Computed values

With RPA, on RPBE's structures, we obtain for the (001) Ru2GaAlGe surface (I4_1/amd) (sites: 2) a RPA adsorption energy of H of -0.33 eV, a CO adsorption energy (RPA) of -0.07 eV and an adsorption energy difference (H minus CO) in the random phase approximation of -0.26 eV.
Calculations on PtBi (Pmma) with optB86b-vdW yield a computed bandgap energy of 0.00 eV. As measured, PtBi (B8_1, P63/mmc) has a band gap of 0 eV (a metal, no gap).
Calculations on Mg3SnMo6O16 (R-3m) with r2SCAN yield a magnetization M of 0.00 μB per atom.
Calculations on ZnAlPSe (R3m) with HSE06 yield a computed bandgap energy of 2.89 eV.
With r2SCAN, we obtain for Ba3Sc10Ru8 (Cmcm) a density of 5.22 g/cm³, a signed distance to the hull of all other phases (positive above) of 22 meV per atom, a cohesion energy of 5.07 eV atom⁻¹ and a N(EF) of 0.67 per eV per atom.
With r2SCAN, we obtain for LiCdBeGaO4 (Pc) a density of 5.08 g/cm³, a signed distance to the hull of all other phases (positive above) of 47 meV per atom and a cohesion energy of 4.68 eV atom⁻¹.
Calculations on the (111) surface of Fe11B3 (Fm-3m) with r2SCAN yield a surface energy per unit area of 2.38 J/m².
With r2SCAN, we obtain for Cr4GeS8 (I-4m2) a density of 3.72 g/cm³ and a cohesion energy of 4.07 eV atom⁻¹.
With r2SCAN, we obtain for the (10-10) MoNiP surface (P-62m) (no spin) a surface energy per unit area of 2.21 J/m².
Calculations on LaRuSi3 (I4mm) with r2SCAN yield a K0 of 120 GPa.
Calculations on MnSnSi2O6 (C2/c) with r2SCAN+U yield a modulus of elasticity in shear of 44 GPa and a Young's modulus of elasticity of 116 GPa.
With r2SCAN, we obtain for Ba6Os2ON6 (R-3) a density of 6.62 g/cm³, a signed distance to the hull of all other phases (positive above) of -24 meV per atom, a cohesion energy of 4.99 eV atom⁻¹ and a N(EF) of 0.26 per eV per atom.
Calculations on CoAlO3 (R-3) with HSE06 yield a formation energy from the elements of -2.19 eV atom⁻¹.
Calculations on CoTiSbO6 (Cmm2) with r2SCAN+U yield a density of 5.83 g/cm³.
With r2SCAN, we obtain for Cu3Al (I4/mmm) a V/N of 12.1 Å3/atom.
Calculations on the (0001) Ni13Pt11 surface (P-3m1) with r2SCAN yield a surface energy per unit area of 1.67 J/m².
Calculations on K3Fe2Co10As36 (P-3) with PBEsol yield a formation energy from the elements of -0.38 eV atom⁻¹.
Calculations on Zr4O (P6_3/mmc) with r2SCAN yield a density of 6.60 g/cm³, a signed distance to the hull of all other phases (positive above) of 77 meV per atom, a cohesion energy of 6.26 eV atom⁻¹ and a N(EF) of 0.66 per eV per atom.
With RPBE, we obtain for the (21-30) surface of RbSnBi (P63mc) (remark: relaxed again to a volume 12% larger than its try's) a DFT-RPBE adsorption energy E_ads of O of 0.14 eV, a *CO adsorption energy ΔE from RPBE of -0.13 eV and a ΔE_O* − ΔE_CO* from RPBE of 0.27 eV.
With r2SCAN+rVV10, we obtain for Mg2InNbN4 (I-42m) a magnetization M of 0.00 μB per atom.
Calculations on Co2FeN3 (Imm2) with r2SCAN yield a V/N of 9.4 Å3/atom.
With r2SCAN, we obtain for TaMnCo2 (Fm-3m) a density of 11.17 g/cm³, a signed distance to the hull of all other phases (positive above) of -88 meV per atom, a cohesion energy of 5.42 eV atom⁻¹ and a N(EF) of 0.49 per eV per atom.
Calculations on Ba8IrV15O40(SeO3)8 (Pm) with HSE06 yield a computed bandgap energy of 1.94 eV.
With HSE06, we obtain for RbK2Tl2In2I7 (I4/mmm) a computed bandgap energy of 2.59 eV.
Calculations on CsCl-type PdZn with r2SCAN yield a formation energy from the elements of -0.58 eV atom⁻¹.
With r2SCAN+rVV10, we obtain for GaCr8Te16 (P3m1) a formation energy from the elements of -0.37 eV atom⁻¹.
With HSE06, we obtain for YAP (YAlO3) a computed lowest direct bandgap of 7.36 eV.
With the study of adsorption in HSE06+D4 (starting from r2SCAN's structures), we obtain for the (021) WAl4 surface (Cm) a HSE06+D4 adsorption energy of oxygen of -2.21 eV.
With r2SCAN+U, we obtain for the (100) surface of CuGeO3 (P21/c) a VBM depth below vacuum of 7.26 eV.
With r2SCAN, we obtain for the (001) TaGeSi surface (P4/nmm) (slab: large) a ΔE_H* (r2SCAN) of -0.46 eV, a ΔE_Cl* (r2SCAN) of -1.10 eV and a r²SCAN adsorption energy difference ΔE_H* − ΔE_Cl* of 0.65 eV.
With r2SCAN+rVV10, we obtain for the (100) CsGaC9Te2 surface (P2_1/c) a surface energy per unit area of 0.11 J/m².
Calculations on RaRhAl4 (Pmma) with PBEsol yield a formation energy from the elements of -0.46 eV atom⁻¹.